First-principles data

Compound, Case, Method, Remark, Defect formation enthalpy with the Fermi energy at midgap [eV]
kermesite (Sb₂OS₂), "point defect O_{S}, most favourable growth environment for this defect, position 2i, (x, y, z) = (0.49, 0.21, 0.81)", r²SCAN+rVV10 with HSE06 band edges, further charges may be stable, 0.47